## AlGa2Sb2As in C2221
r²SCAN results
hole mass (harmonic mean over directions): 0.134 m_e

## CaCuAl4Ge2 in R-3m
BEEF-vdW results
volume: 19.8 Å³ per atom

## CdS in P3121
HSE06 results
calculated smallest direct gap: 2.075 eV
expt.: CdS (wurtzite, P63mc): band gap 2.42 eV (at Γ)

## Ta3Nb4Fe in P4/mmm, spins ferromagnetic
r²SCAN results
calculated band gap: 0.00 eV

## Cs2NaSbBr6 in Fm-3m
BEEF-vdW results
volume: 39.3 Å³ per atom

## CBr3F in Pnma, under an applied pressure of 4.5 GPa
rVV10 results
calculated band gap: 2.90 eV

## CoAuNa2O4 in Pm, +2% biaxial strain parallel to (100), zero out-of-plane strain
HSE06 results
net magnetic moment: 0.00 μB per atom

## C5H3BrN2O2 in P1, at 4 GPa
r2SCAN+D3(BJ)-ATM results
mean electron effective mass: 1.70 electron masses